Calculated properties

Q: What does a learned potential, which relaxed it where DFT didn't give for C2N6Nb2Ti5 (P4/mmm)?
A: The volume, as a learned potential alone relaxes it is 10.34 Å³ per atom, the formation energy, as a learned potential alone relaxes it is -1.265 eV per atom and the energy above rivals, as a learned potential alone relaxes it is 195 meV per atom.

Q: What does a learned potential, which relaxed it where DFT didn't give for KLaPt2 (Pmmn)?
A: The volume, as a learned potential alone relaxes it is 26.60 Å³ per atom, the formation energy, as a learned potential alone relaxes it is -0.529 eV per atom and the energy above rivals, as a learned potential alone relaxes it is 272 meV per atom.

Q: What does a learned potential, which relaxed it where DFT didn't give for Au2OZr6 (Pmmm)?
A: The volume, as a learned potential alone relaxes it is 18.83 Å³ per atom, the formation energy, as a learned potential alone relaxes it is -0.925 eV per atom and the energy above rivals, as a learned potential alone relaxes it is 44 meV per atom.

Task: estimate the a learned potential, which relaxed it where DFT didn't result for HfSSe (P2/m).
Answer: volume, as a learned potential alone relaxes it 31.11 Å³ per atom, formation energy, as a learned potential alone relaxes it -1.602 eV per atom and energy above rivals, as a learned potential alone relaxes it 73 meV per atom

Task: estimate the a learned potential, which relaxed it where DFT didn't result for Bi2Pd2Pt7Te6 (R3m).
Answer: volume, as a learned potential alone relaxes it 22.00 Å³ per atom, formation energy, as a learned potential alone relaxes it -0.257 eV per atom and energy above rivals, as a learned potential alone relaxes it 44 meV per atom

Q: What does a learned potential, which relaxed it where DFT didn't give for AlO6SnTa (P312)?
A: The volume, as a learned potential alone relaxes it is 10.43 Å³ per atom, the formation energy, as a learned potential alone relaxes it is -2.766 eV per atom and the energy above rivals, as a learned potential alone relaxes it is 85 meV per atom.

Q: What does a learned potential, which relaxed it where DFT didn't give for Al8Ba3Sr (P4/mmm)?
A: The volume, as a learned potential alone relaxes it is 28.35 Å³ per atom, the formation energy, as a learned potential alone relaxes it is -0.266 eV per atom and the energy above rivals, as a learned potential alone relaxes it is 44 meV per atom.

Task: estimate the a learned potential, which relaxed it where DFT didn't result for Al2Ga2Os4Si (I4/mmm).
Answer: volume, as a learned potential alone relaxes it 13.42 Å³ per atom, formation energy, as a learned potential alone relaxes it -0.274 eV per atom and energy above rivals, as a learned potential alone relaxes it 90 meV per atom